Calculated properties

| crystal | space group | system | functional | remark | highest phonon wavenumber at q = 0 (without LO–TO splitting) [cm^-1] |
|---|---|---|---|---|---|
| ordered AlP0.5Sb0.5 | P-4m2 | sheared by +3.6% between the [110] and [001] axes | PBE+D3(BJ) | without LO-TO splitting | 395 |
| Be5S4Se | I-4m2 | - | PET-OMAD-S (machine-learned potential) | without LO-TO splitting | 643 |
| IrInP | F-43m | - | LDA | without LO-TO splitting | 192 |
| ordered In0.5Ga0.5N | P3m1 | external pressure of 3 GPa | GFN1-xTB (tight binding) | without LO-TO splitting | 488 |